DFT results

BeCd4Se5 (No. 82); PBEsol (remark: doubtful); mean electronic relative permittivity: 7.524; long-wavelength refractive index (mean over directions): 2.743
Pb2ZrHfO6 (No. 160); PBEsol; theoretical band gap: 3.0 eV
Y6WO12 (No. 148), +1.2% [0001] uniaxial strain; r2SCAN; lowest optical phonon at the zone centre (negative if imaginary): 113.2 cm⁻¹
LaAl2Si2 (No. 164); PBEsol; density of states within about 0.2 eV of the Fermi level: 0.385 states/eV per atom
InAu2ZnAl (No. 156); PBEsol; density of states within about 0.2 eV of the Fermi level: 0.270 states/eV per atom; Drude plasma energy (mean over directions): 7.268 eV; Drude plasma energy (in the basal plane): 7.643 eV; Drude plasma energy (along c): 6.455 eV; resistivity times mean free path, ρλ (mean over directions): 11.45 10⁻¹⁶ Ω m²; resistivity times mean free path, ρλ (in the basal plane): 10.48 10⁻¹⁶ Ω m²
MgCd2O3 (Cc); MACE-MPA-0 (machine-learned potential); formation energy: -1.7 eV per atom
HfZr2Ti6CN2 (Cm); SCAN+rVV10; formation energy: -1.0 eV per atom
CdHg4Se5 (I-4); PBEsol; formation energy: -0.3 eV per atom
In2GaAl2Sb5 (R3m); GAM; volume: 34 Å³ per atom
BaRuGa3 (No. 107); MACE-MPA-0 (machine-learned potential); shear modulus (Hill average): 18.55 GPa; Young's modulus (Hill average): 50.08 GPa; elastic constant C11: 133.1 GPa; elastic constant C12: 15.90 GPa; elastic constant C13: 37.59 GPa; elastic constant C33: 67.21 GPa
Pb3SrTa2O9 (No. 176); r2SCAN+rVV10; volume: 16 Å³ per atom
Al2BAs2Sb (Imm2); PBEsol; formation energy: -0.1 eV per atom
MgHg2Zn3Se6 (No. 156); PET-OMAD-S+D3(BJ) (machine-learned potential); shear modulus (Hill average): 16.79 GPa; Young's modulus (Hill average): 45.95 GPa; elastic constant C11: 79.51 GPa; elastic constant C12: 48.99 GPa; elastic constant C13: 41.01 GPa; elastic constant C33: 104.8 GPa
CrRh2Sn (No. 139), -1% [110] uniaxial strain; SevenNet-l3i5 (machine-learned potential); highest zone-centre vibration of the computed cell: 229.9 cm⁻¹; energy relative to the unstrained cell: 0.648 meV/atom; uniaxial stress, positive in tension: -1.395 GPa
W2Ti2Ge3Si5 (P4mm); r2SCAN+rVV10; volume: 14 Å³ per atom
RbIF2 (No. 12); PBEsol; density: 3.634 g/cm³; mean distance to the nearest neighbour: 2.294 Å; mean distance from I to its 2 nearest neighbours: 2.111 Å